Simulation summary

hybrid DFT (HSE06) predicts that CsRbNa2Cd2O4 (Cm) (remark: doubtful: it includes the strain energy of another functional's geometry) has a mixing energy relative to CsNaCdO2 and RbNaCdO2 in the C2/m structure of 1.836 meV per atom.